Calculated properties

Q: What does transition-state theory on optB88-vdW//r2SCAN+rVV10 (no better than guessing on published processes) give for the initial uptake of (cyclopentadienyl)trimethoxohafnium with no inhibitor on bare (001) face of TiSi<sub>2</sub> in the C54 structure versus a-SiO<sub>2</sub> with an areal OH density of 4.1 nm⁻² (precursor at 10 Pa) (remark: r2SCAN+rVV10 missed its lab check on sticking probabilities; first steps on ideal surfaces, not a film's selectivity; one patch of a glass that a learned potential made; the slab has a lower form; this approach missed its lab check on selectivity; uptake on TiSi2(001) may be too high)?
A: The log10 of the uptake rate on TiSi<sub>2</sub>(001) over that on SiO<sub>2</sub> at 150 °C is 0.0, the log10 of the uptake rate on TiSi<sub>2</sub>(001) over that on SiO<sub>2</sub> at 250 °C is 0.0 and the log10 of the uptake rate on TiSi<sub>2</sub>(001) over that on SiO<sub>2</sub> at 350 °C is 0.1.